{"compound": "Mo4S6TeSe", "system": "2D sheet", "method": "PBEsol", "energy of formation [eV per atom]": -0.8}
{"compound": "C14 W2Ni3Si", "method": "PBEsol", "remark": "doubtful: it includes the strain energy of another functional's geometry", "energy of formation [eV per atom]": -0.4}
{"compound": "Ni2Si (dinickel silicide)", "space_group": "No. 62", "method": "PBE", "remark": "doubtful: it includes the strain energy of another functional's geometry", "energy of formation [eV per atom]": -0.5, "lab value": "formation enthalpy = -33.6 kcal/mol (298 K)"}
{"compound": "cadmium zinc oxide (CdZnO2)", "space_group": "No. 156", "method": "SevenNet-0 (machine-learned potential)", "energy of formation [eV per atom]": -1.2}
{"compound": "Tl3NSe2S", "space_group": "Cm", "method": "r2SCAN", "remark": "doubtful: it includes the strain energy of another functional's geometry", "energy of formation [eV per atom]": 0.0}
{"compound": "SnGeF4", "space_group": "No. 20", "method": "SevenNet-0 (machine-learned potential)", "energy of formation [eV per atom]": -2.2}
{"compound": "Ba3Zn3AsPTeO14", "space_group": "No. 143", "method": "MACE-MPA-0 (machine-learned potential)", "energy of formation [eV per atom]": -2.2}
{"compound": "magnesium cadmium zinc oxide (MgCdZn6O8)", "space_group": "No. 8", "method": "r2SCAN", "energy of formation [eV per atom]": -1.7}
{"compound": "TaVN2", "space_group": "Cm", "method": "r2SCAN", "energy of formation [eV per atom]": -1.3}
{"compound": "sodium silicide (NaSi2)", "space_group": "No. 213", "method": "PET-OMat-S+D3(BJ) (machine-learned potential)", "remark": "doubtful: the cell isn't fully relaxed", "energy of formation [eV per atom]": 0.1}
{"compound": "Sc4SeTe2S3", "system": "2D sheet", "method": "r2SCAN", "remark": "doubtful: it includes the strain energy of another functional's geometry", "energy of formation [eV per atom]": -1.7}
{"compound": "CdHg5Zn2S4Se4", "space_group": "Amm2", "method": "r2SCAN", "energy of formation [eV per atom]": -0.4}
{"compound": "Y3AlF12", "space_group": "Im-3m", "method": "PBE", "energy of formation [eV per atom]": -4.0}
{"compound": "Ga3Al4P2As5", "space_group": "No. 8", "method": "PET-MAD-S 1.6+D3(BJ) (machine-learned potential)", "energy of formation [eV per atom]": -0.6}
{"compound": "scandium bismuth gallium oxide (ScBiGa2O6)", "space_group": "No. 146", "method": "WC", "energy of formation [eV per atom]": -2.1}
{"compound": "yttrium aluminum nitride (YAl3N4)", "space_group": "No. 65", "method": "LDA", "remark": "doubtful: it includes the strain energy of another functional's geometry", "energy of formation [eV per atom]": -1.5}
{"compound": "Al2NP", "space_group": "P3m1", "method": "MACE-MPA-0 (machine-learned potential)", "energy of formation [eV per atom]": -0.8}
{"compound": "TiMo", "space_group": "Cmmm", "method": "MS2", "remark": "doubtful: it includes the strain energy of another functional's geometry", "energy of formation [eV per atom]": 0.0}
{"compound": "PbGeSi", "space_group": "No. 8", "method": "MACE-MPA-0 (machine-learned potential)", "energy of formation [eV per atom]": 0.3}
{"compound": "HfTaSi", "space_group": "Ima2", "method": "rev-vdW-DF2", "remark": "doubtful: it includes the strain energy of another functional's geometry", "energy of formation [eV per atom]": -0.6}
{"compound": "cesium silver oxide (Cs3AgO)", "space_group": "No. 194", "method": "PBEsol", "energy of formation [eV per atom]": -0.6}
{"compound": "indium gallium oxide (In3GaO6)", "space_group": "No. 146", "method": "WC", "energy of formation [eV per atom]": -1.7}
{"compound": "TiW2TaSi4", "space_group": "Pmm2", "method": "r2SCAN", "remark": "doubtful: it includes the strain energy of another functional's geometry", "energy of formation [eV per atom]": -0.2}
{"compound": "Na2LiN3C3O3", "space_group": "No. 8", "method": "PBE", "energy of formation [eV per atom]": -1.0}
{"compound": "Ni3Ru5Ge2Si2", "space_group": "No. 6", "method": "r2SCAN", "energy of formation [eV per atom]": -0.3}
{"compound": "RbH2PO4 (rubidium dihydrogen phosphate)", "space_group": "No. 11", "method": "AM05", "energy of formation [eV per atom]": -1.9, "lab value": "RbH2PO4 (I-42d): formation enthalpy = -1562.9 kJ/mol (298 K)"}
{"compound": "lanthanum platinum indium silicide (LaPtInSi2)", "space_group": "No. 25", "method": "r2SCAN", "remark": "doubtful: it includes the strain energy of another functional's geometry", "energy of formation [eV per atom]": -0.7}
{"compound": "hafnium vanadium titanium silicide (HfVTi2Si8)", "space_group": "No. 8", "method": "PBE", "remark": "doubtful: it includes the strain energy of another functional's geometry", "energy of formation [eV per atom]": -0.5}
{"compound": "Cd2HgSTe2", "space_group": "No. 44", "method": "WC", "remark": "doubtful: it includes the strain energy of another functional's geometry", "energy of formation [eV per atom]": -0.3}
{"compound": "monoclinic InGaO3", "method": "PBEsol", "energy of formation [eV per atom]": -1.8}
{"compound": "tantalum niobium nitride (TaNbN2)", "space_group": "No. 36", "method": "PET-OMat-S (machine-learned potential)", "energy of formation [eV per atom]": -1.2}
{"compound": "rocksalt titanium carbide", "method": "PBEsol", "energy of formation [eV per atom]": -0.9, "lab value": "formation enthalpy = -184 kJ/mol, or -0.9535 eV/atom"}